- BaAg2Sn2 [I4/mmm], +1.5% biaxial strain in the (100) plane, other dimensions held: hybrid DFT (HSE06) density of electronic states g(E) within roughly 0.2 eV on either side of the Fermi level 0.347 states/eV per atom, strain energy Es 4.315 meV atom⁻¹, average of the two in-plane principal stresses (tension taken as positive) 1.682 GPa
- CuIn4AlTe8 [P-42m, no. 111]: DFT (LDA) mean atomic volume 31 Å^3/atom
- Pd2InGa [P4/mmm, no. 123]: optB88-vdW lowest q = 0 optical phonon frequency ν_opt (minus sign if imaginary) 66.80 1/cm
- Sc2TeS [P63/mmc, no. 194]: WC density of electronic states g(E) within roughly 0.2 eV on either side of the Fermi level 0.350 states/eV per atom